DFT results

Q: What does r²SCAN+rVV10 give for rhombohedral Bi2Pt4K (R-3m, rhombohedral)?
A: The density is 12.79 g/cm³, the energy above competing phases is 39 meV/atom, the cohesive energy is 4.58 eV/atom and the states at Fermi level is 0.37 per eV per atom.

Task: estimate the r²SCAN result for NASICON-type Na3Fe2P3O12 (C2/c, monoclinic).
Answer: density 3.25 g/cm³, energy above competing phases 1 meV/atom and cohesive energy 5.11 eV/atom

Q: What does r²SCAN give for hexagonal Re2Mo3Hf9 (P6_3/mmc, hexagonal)?
A: The density is 13.56 g/cm³, the energy above competing phases is 58 meV/atom, the cohesive energy is 6.50 eV/atom and the states at Fermi level is 0.85 per eV per atom.

Q: What does PBE give for cubic NiScSi (F-43m, cubic)?
A: The density is 4.44 g/cm³, the energy above competing phases is 246 meV/atom, the cohesive energy is 5.13 eV/atom and the states at Fermi level is 1.22 per eV per atom.